With DFT (r2SCAN), we obtain for indium mononitride (#186) (hexagonal wurtzite, shear plane (101̄0), shear direction [1̄21̄0], cell otherwise free to deform) a volumetric strain at a shear strain of 1.4% of 0.0 %, a volumetric strain at a shear strain of 3.5% of -0.1 %, a volumetric strain at a shear strain of 7% of -0.2 %, a volumetric strain at a shear strain of 10.5% of -0.5 %, a volumetric strain at a shear strain of 14% of -1.0 % and a volumetric strain at a shear strain of 17.5% of -1.5 %.

With DFT (r2SCAN), we obtain for indium metal (#139) (bct, sheared along [100] on (011), all other stress components zero) (remark: in r2SCAN the structure is unstable, or nearly so, even before it's strained) a volumetric strain at a shear strain of 1.4% of 0.0 %, a volumetric strain at a shear strain of 3.5% of 0.1 %, a volumetric strain at a shear strain of 5.2% of 0.2 %, a volumetric strain at a shear strain of 6.1% of 0.2 %, a volumetric strain at a shear strain of 7% of 0.3 % and a volumetric strain at a shear strain of 7.4% of 0.4 %.